## SiO₂(101) surface (α-cristobalite) bearing 4.9 OH/nm² as single silanols, reaction O-Mo(NtBu)2(NMe2)* + NH3 → O-Mo(NtBu)2(NH2)* + HNMe2 (co-reactant's ligand exchange; following O-H* + Mo(NtBu)2(NMe2)2 → O-Mo(NtBu)2(NMe2)* + HNMe2; the grafted Mo is bonded to one O of the surface), A = 1.63 nm² per surface cell
r2SCAN+rVV10 results
remark: this method missed its lab check on barriers; a higher saddle may lie on the way; a lower path may exist
Ea (relative to the adsorbed state): 1.09 eV
ΔE‡ measured from the infinitely separated reactants: 0.42 eV
activation energy of the reverse reaction starting from the adsorbed products: 0.74 eV

## gaseous AuMe(PF3), name: methyl(trifluorophosphine)gold
ωB97X-D3(BJ) results
energy of zero-point vibrations: 1.268 eV

## polar Pca2₁ HfO₂ containing Y on 6.25% of cation sites together with compensating O-site vacancies on 1.56% of O sites, single-domain (111) epitaxial film at +3% in-plane biaxial strain, single Hf₃₀Y₂O₆₃ SQS, 1 ∥ long axis, 3 ∥ polarization defined relative to the fluorite phase
r2SCAN results
remark: not checked against measurements
C44: 75 GPa
C55: -10 GPa
C66: 77 GPa

## homogeneous gas reaction in which TiF₄ and Al(CH₃)₃ swap ligands to yield Ti(CH₃)F₃ and Al(CH₃)₂F
ωB97X-D3(BJ) results
distance between the newly bonded Ti and C atoms in the first product: 2.03 angstrom
Mayer bond order between the newly bonded Ti and C atoms in the first product: 1.15
net atomic charge of Ti in the first product by Hirshfeld partitioning: 0.74 e
r_Al–F (new bond in product 2): 1.67 angstrom
Mayer bond order of the new Al-F bond in the second product: 1.06
Hirshfeld charge of the aluminum atom in the second product: 0.65 e

## amorphous indium gallium zinc oxide with an atomic ratio of In:Ga:Zn = 5:1:3, In atom (with a share of the trapped electrons; neighbours O at 2.20, 2.21, 2.23 and 2.23 Å; nearest metal In at 2.99 Å; 1.8 Å from the defect) at an O vacancy (charge 0; the missing O was bonded to 4 In; nearest metals In at 1.8 Å, In at 2.2 Å, In at 2.3 Å, In at 2.5 Å and In at 3.7 Å)
HSE06 ΔSCF on r2SCAN geometries results
remark: not checked against measurements; a learned potential made the glass
In 3d core-level binding energy shift relative to the In average in the defect-free film: -0.55 eV

## GaN(0001) with 0.75 ML OH and 0.25 ML H₂O on the top-layer Ga atoms, band of the O-H stretch of OH bonded to Ga (3 modes per cell), in-plane cell area of 1.0 nm²
PBEsol results
remark: not checked against measurements; the slab has an unscreened polarization field
absolute IR intensity A per cell (E-field perpendicular to the surface): 25 km/mol

## bare Pnma-NiSi(010) (shortest cell edge along b), surface Ni atom (bonded to 6 Si, and to Ti of the adsorbate; 1.2 Å below the adsorbate-free surface's top heavy atom; one of 2 alike) beside reacted TiCl4 (split into Cl3Ti (on Ni and Si) and Cl (on Si)), θ = 0.89 nm⁻²
r2SCAN on r2SCAN+rVV10 geometries results
remark: the thin slab distorts; the surface is metastable, as it has a lower form; other products may be lower
Bader charge on Ni in the ground state: -0.47 e
Bader charge on core-ionised Ni, counting the hole's positive charge: -0.11 e
initial-state ΔBE(Ni 2p3/2) range across like atoms (max − min): 0.13 eV

## interstitial O at the asymmetric 35.4° grain boundary (1 -4 1)/(-11 -4 5) (Σ27) in fcc Rh, site ranked 3 of 146 from the most stable by a learned potential, 1.09 solute atoms per nm²
PBEsol + Landauer transport results
remark: the same calculation in r2SCAN missed its lab check on pure metals' clean boundaries
increase in resistance-area product over the clean boundary: 0.014 fΩ m²
resistance-area product: 0.470 fΩ m²
mean electron reflection probability for incidence from the (1 -4 1) grain: 52.5 %
mean electron reflection probability for incidence from the (-11 -4 5) grain: 52.1 %
area-normalized Landauer conductance: 1.114 ×10¹⁵ S/m²

## the aqueous cleavage of the Si-N bond of Si(OH)3-NH2 (a cluster model of silicon nitride) by F⁻, 4 further explicit waters, etchant at 1 mol/L, associative path
PBE0-D3(BJ)/SMD//B3LYP-D4 results
remark: this method missed its lab check
ΔG(INT3, adduct) vs. separated reactants at 25 °C: 4.5 kJ/mol
G_rel of the 4th TS (Si–N bond-breaking step, 25 °C, separated reactants as reference): 13.8 kJ/mol
relative free energy of the product complex (PC) at 25 °C, with the sum of the isolated reactants set to zero: -34.0 kJ/mol

## bixbyite In2O3 (Ia-3), interstitial O next to interstitial O, in its lowest form at each charge
HSE06 results
remark: the pair may not be bound; not checked against measurements
trap level Et − Ev (+/2+): 0.69 eV
pressure coefficient of the (+2/+1) transition level relative to the valence band maximum: 0 meV/GPa
pressure dependence of the (+2/+1) level depth below EC, d(EC − ET)/dP: 37 meV/GPa

## wurtzite InN (P63mc), Al on In's site, neutral
r2SCAN results
Al–N interatomic distance (4 closest N neighbours): 1.94 angstrom
Al–N stretching force constant for the 4 nearest N neighbors: 6.5 eV/Å²

## slab model of the monoclinic HfO₂ (-101) surface (P21/c, free-standing, 8 cation layers), NH₃ adsorbed on both faces, 3 per 35 Å² on each
r2SCAN+rVV10 results
remark: not checked against measurements; some molecules are loosely bound and turn easily; sensitive to the arrangement of H
cation Bader charge averaged over cation layer 7 (layer 1 at the face with the higher vacuum level): 2.65 e
cation Bader charge averaged over cation layer 8 (layer 1 at the face with the higher vacuum level): 2.61 e

## β-gallium(III) oxide (C2/m), Sb-for-Ga substitution, energetically preferred configuration in each charge state
DD-r2SCAN results
remark: not checked against measurements
algebraically smallest eigenvalue of Pij, the elastic dipole tensor, in the +2 charge state with EF at the valence-band edge (positive if the crystal expands): 4.6 eV
middle eigenvalue of the elastic dipole tensor, charge state +2, EF at the valence band maximum (positive for lattice expansion): 7.2 eV
most positive principal value of the elastic dipole tensor for charge state +2, Fermi level pinned at the VBM (positive for an expansive defect): 8.9 eV

## aqueous conversion of [Co(H2PO4)(H2O)5]⁺ (octahedral, quartet, ligand bound by 1 phosphoryl O, protonated at phosphoryl O ×2) to [Co(H2PO4)(H2O)4]⁺ (trigonal bipyramidal, quartet, ligand bound by 1 phosphoryl O, protonated at phosphoryl O ×2), balanced by liquid water; ligand, in any protonation state: phosphate
ωB97M-V/SMD//B3LYP-D4 with no outer waters results
remark: not checked against measurements
standard-state Gibbs free energy change (25 °C): 21.4 kJ/mol

## gallium zinc oxide (amorphous, 1 Ga per 2 Zn), Zn atom (bonded to 4 O; to 5 O without the defect; 3.80 Å from the defect) at an O vacancy (charge +2; the missing O was bonded to 2 Ga and 2 Zn; nearest metals Zn at 1.6 Å, Zn at 2.1 Å, Ga at 2.4 Å, Ga at 2.9 Å and Zn at 3.1 Å)
r2SCAN results
remark: not checked against measurements; a learned potential made the glass; includes a lasting rearrangement of the glass; without the cell's charged background, about 0.2 eV higher per unit of positive charge; with the core hole its sign may differ
initial-state zinc 1s core-electron binding energy minus its mean value in the film without defects: 0.30 eV
Zn 1s binding energy shift without final-state effects, relative to the same atom in the absence of the defect: 0.30 eV

## aluminum (Fm-3m), W_Al-O_i pair, 108-atom host supercell, defects separated by 5.23 Å, no host atom adjacent to both, 4 aluminum atoms next to the oxygen
RPBE on rescaled r2SCAN geometries results
remark: not checked against measurements; takes r2SCAN's k-mesh correction, which is too large for this functional; may not be converged with the k-mesh
binding energy of the complex (positive if association is favoured): 0.071 eV